Simulation summary

At the rev-vdW-DF2 level, the reaction MoCp(CO)2(NO)* → MoCp(CO)2* + NO* on Mo(110) precovered with 11.4 O per nm² (cell cross-section 1.75 nm^2) (remark: this method missed its lab check on clean surfaces' barriers; the layer has a lower arrangement that the search missed; the layer rearranges into a higher form than its reference, and a lower one may exist) shows a transition-state energy relative to the gas-phase reactant of -2.13 eV and a coverage-induced shift of the transition-state energy from its clean-surface value, both relative to the gas phase of 3.49 eV.